Computed values

Formula & Case & Theory & Remark & Result \\
\hline
Si$_{28}$B$_{24}$N$_{54}$C$_{8}$H$_{10}$ model of amorphous SiBCN with 8 at.% hydrogen & reaction B-C + CH3OH → B-OCH3 + H-C of one molecule with one B-C bond, at one 1.55 Å bond picked as typical, with the attacked B bonded to 2 N and 1 C, and the leaving C to 2 B and 2 Si at angles of 99°, 111° and 118° to the bond, in the product & r2SCAN+rVV10 & the glass is a bond-switching model & distance from the attacked B to the leaving C 2.75 Å; distance from the attacked B to the molecule's O 1.36 Å; distance from the molecule's O to the transferred H 2.73 Å; distance from the leaving C to the transferred H 1.06 Å \\
surface reaction NH* + O* → OH* + N* on the Hf/N-terminated HfN(100) surface & - & r2SCAN+rVV10//rev-vdW-DF2 & the same calculation in rev-vdW-DF2 missed its lab check & activation barrier from the separately adsorbed reactants 0.97 eV \\